Calculated properties

| Crystal | System | Method | Remark | Result |
|---|---|---|---|---|
| gas-phase reaction Ru(EtCp)(dmpd) → Ru(cyclo[C(CH2)CHCHCHCH])(dmpd) + CH3 | dmpd: 2,4-dimethylpentadienyl | rev-vdW-DF2//PBE0-D3(BJ) | not checked against measurements | reaction enthalpy at 298 K 318.4 kJ/mol |
| amorphous In-Ga-Zn-O (In:Ga:Zn = 1:1:2) | O atom (bonded to 1 In, 1 Ga and 2 Zn; to 1 In, 2 Ga and 1 Zn without the defect; 3.96 Å from the defect) at interstitial H (charge -1; as a hydroxyl; nearest metals Zn at 2.4 Å, Zn at 2.5 Å, In at 2.7 Å, Zn at 2.8 Å and Zn at 3.3 Å) | LAK on r2SCAN geometries | such values missed their lab check; a learned potential made the glass; metals trap two of the electrons, and in HSE06 such forms are almost never as stable as charge +1; includes a lasting rearrangement of the glass | quadrupole coupling C_Q of ¹⁷O -2.22 MHz |
| bare amorphous InGaZnO4 substrate | surface O atom (bonded to Ga, and to C of the adsorbate; 0.1 Å above the adsorbate-free surface's top heavy atom) beside intact adsorbed hexafluorobutadiene, coverage 0.86 × 10¹⁴ cm⁻² | PBEsol ΔSCF on r2SCAN+rVV10 geometries | its lab check passed, but had no case like this; one small patch, and a learned potential made the glass; a bond of the surface opens | core-level O 1s binding energy (from the vacuum level of the adsorbate-free surface, calibrated to one measured line) 537.83 eV; core-level O 1s binding-energy shift (relative to the substrate's own line) 1.75 eV |
| gas-phase dipolar dissociation e⁻ + YH → Y⁺ + H⁻ + e⁻ | - | ωB97M-V//ωB97X-D3(BJ) | not checked against measurements; a ground state's spin is unsure; spin-contaminated | thermochemical threshold energy at 0 K 8.20 eV |
| amorphous In-Ga-Zn-O (In:Ga:Zn = 1:4:1) | O atom (bonded to 1 In and 2 Ga; 2.63 Å from the defect) at an O vacancy holding two H (charge +2; as one H on metal and a hydroxyl; the missing O was bonded to 1 In and 2 Ga; nearest metals Ga at 1.6 Å, Ga at 2.0 Å, In at 2.6 Å, Ga at 3.2 Å and Ga at 3.3 Å) | r²SCAN | such values missed their lab check; a learned potential made the glass | quadrupole coupling C_Q of ¹⁷O 5.44 MHz; field-gradient asymmetry η 0.61 |
| polar o-phase (Pca21) Hf0.5Zr0.5O2 (011) film with 8 layers of metal ions and vacuum on both sides | polar axis along c, alternating Hf and Zr planes, 1 H2O adsorbed per 37 Å² surface cell on each side | r2SCAN+rVV10 | not checked against measurements; it may have no barrier to the lower form; sensitive to the arrangement of H; only metastable; the k-mesh can miss a band edge | electron affinity (from the bulk band edge, polarization's positive face) 1.37 eV; electron affinity (from the bulk band edge, polarization's negative face) 3.38 eV |
| gaseous GeH(GeH3) | name: (germyl)hydridogermanium | ωB97M-V//ωB97X-D3(BJ) | - | Ge 4p share of the extra electron's orbital in the relaxed anion 94 %; H 1s share of the extra electron's orbital in the relaxed anion 5 %; root-mean-square radius of the extra electron's orbital in the relaxed anion 2.0 Å |
| 4H-SiC (space group P6₃mc) in which As replaces 2.78% of the Si atoms (1.3×10²¹ cm⁻³) | dopants: neutral and periodic, site: quasi-cubic, neighbors: 4 C, lattice: undoped r2SCAN, site symmetry: 3m, SOC: off | LAK on r2SCAN geometries | not checked against measurements; another form is close in energy, and other methods may prefer it | Fermi level above the conduction band edge 0.344 eV |